At the r²SCAN level, the rhombohedral Co4Sn3Sb6S3 (10-11) surface in #148 (no spin) shows a surface energy per unit area of 0.79 J/m^2.